Calculated properties

Compound, Space group, System, Theory, Volume [Å³ per atom]
Fe3Co4Ge, P4/mmm, at 8 GPa, SevenNet-l3i5 (machine-learned potential), 11.1
AgZn2InO4 (silver zinc indium oxide), I-42m, under uniaxial strain of -2% in the [110] direction, PET-MAD-S 1.6 (machine-learned potential), 13.6
Hf2RuRh intermetallic, Fm-3m, -, TM, 16.8
Ba2LuPO6, Fm-3m, -, r²SCAN+rVV10+SOC, 12.5